Crystal & Case & Method & Remark & Result \\
\hline
Ru(0001) surface with a 1/4 ML p(2×2) oxygen adlayer in hcp hollow sites & C atom (in CH3In; bonded to 3 H and In) of reacted InMe3 (split into CH3In (on Ru) and 2 × CH3 (on Ru)), 0.99 nm⁻² coverage & r2SCAN+rVV10 & other products may be lower & bond length C-H 1.09 Å; bond length C-In 2.13 Å; height above the adsorbate-free surface's top heavy atom 3.2 Å \\
OH-terminated amorphous Al2O3 (7.2 OH nm⁻²) & C atom (bonded to 3 H and C; one of 3 alike) of intact adsorbed tBuOH, 0.90 nm⁻² coverage & r2SCAN+rVV10 & one small patch, and a learned potential made the glass; the surface is metastable, as it has a lower form & bond length C-H 1.09 Å; bond length C-C 1.52 Å; height above the adsorbate-free surface's top heavy atom 0.9 Å \\
clean Ir(111) surface & C atom (bonded to 3 H, and to Ir of the surface) of intact adsorbed CH3, 0.98 nm⁻² coverage & r2SCAN+rVV10 & - & bond length C-H 1.09 Å; bond length C-Ir (to the surface) 2.11 Å; height above the adsorbate-free surface's top heavy atom 2.2 Å \\
Si(111), with one H on each top Si atom & C atom (in C2H5O2; bonded to 3 H and C) of reacted acetic acid (turned into C2H5O2 (with H from the slab, on Si)), coverage 0.87 per nm² & r2SCAN+rVV10 & other products may be lower & bond length C-H 1.09 Å; bond length C-C 1.51 Å; height above the adsorbate-free surface's top heavy atom 4.0 Å \\